Calculated properties

## EuNiAl4Si2 (space group P4/mmm)
r2SCAN results
magnetic moment per atom: 0.9 μB/atom

## Cs2PbCo3F12 (space group P-1, no. 2)
r²SCAN+U results
magnetic moment per atom: 0.2 μB/atom

## Ti5MnRh6 (space group P2/m, no. 10)
r2SCAN results
magnetic moment per atom: 0.0 μB/atom

## Ba2YNpS6 (space group P21/c)
r²SCAN+rVV10 results
magnetic moment per atom: 0.0 μB/atom

## LiGdCl4 (space group I41/a)
r2SCAN results
magnetic moment per atom: 1.2 μB/atom

## ScMnNiP2 (space group I-4m2, no. 119)
r2SCAN results
magnetic moment per atom: 0.0 μB/atom

## K2TlCuCl5 (space group P4/mmm, no. 123)
r²SCAN+rVV10 results
magnetic moment per atom: 0.1 μB/atom

## YbHf2Ir3 (space group P4/mmm, no. 123)
r2SCAN results
magnetic moment per atom: 0.0 μB/atom

## Sc7Ga2Te2 (space group Imm2, no. 44)
r2SCAN results
magnetic moment per atom: 0.0 μB/atom

## Y5Al (space group C2/m, no. 12)
r2SCAN results
magnetic moment per atom: 0.0 μB/atom

## La4AgIn (space group P2_1/m, no. 11)
r2SCAN results
magnetic moment per atom: 0.0 μB/atom

## VTe3 (space group P2_1/m, no. 11)
r²SCAN+rVV10 results
magnetic moment per atom: 0.0 μB/atom

## Fr2PaCl6 (space group P-3m1, no. 164)
r²SCAN+rVV10 results
magnetic moment per atom: 0.1 μB/atom

## UCo4Sn (space group F-43m, no. 216)
r2SCAN results
magnetic moment per atom: 0.7 μB/atom

## BaOsO4Br (space group C2/m, no. 12)
r²SCAN+rVV10 results
magnetic moment per atom: 0.0 μB/atom

## Ba5In (space group P4/mmm, no. 123)
r2SCAN results
magnetic moment per atom: 0.0 μB/atom

## La6Co2Bi (space group Immm, no. 71)
r2SCAN results
magnetic moment per atom: 0.0 μB/atom

## TiVMoCo (space group P4mm, no. 99)
r2SCAN results
magnetic moment per atom: 0.0 μB/atom

## Ba6Ru3O12Cl2 (space group P-3m1, no. 164)
r2SCAN results
magnetic moment per atom: 0.0 μB/atom

## K4Cu3Cl10 (space group I4/mmm)
r²SCAN+U results
magnetic moment per atom: 0.0 μB/atom

## LaMgSi (space group P4/nmm)
r2SCAN results
magnetic moment per atom: 0.3 μB/atom

## TiV2Au (space group P4_2/mmc, no. 131)
r2SCAN results
magnetic moment per atom: 0.0 μB/atom

## Rh2CrGa (space group I4/mmm, no. 139)
r2SCAN results
magnetic moment per atom: 0.0 μB/atom

## Sr3IrN3 (space group P6_3/m, no. 176)
r2SCAN results
magnetic moment per atom: 0.1 μB/atom